Within WC, tetragonal CdSiSb2 (space group P4/mmm, #123) (cell parameters taken from ZnSiSb2) is found to have a DOS within ~0.2 eV of E_F of 0.470 states/eV per atom.
Within GFN1-xTB (tight binding), B20 CoSi (space group P213) (-1.5% uniaxial strain along [110]) is found to have a strain energy per atom of 1.621 meV/atom and a uniaxial stress (+ tensile, − compressive) of -3.036 GPa.
A sheet of Mo2S3Se (+0.75% uniaxial strain along a shortest lattice vector) was studied in DFT-PBEsol, where its m_e* equals 0.49 m₀.
Within r2SCAN0, orthorhombic strontium calcium fluoride Sr2CaF6 (space group Immm, #71) is found to have a theoretical band-gap energy of 10.3 eV.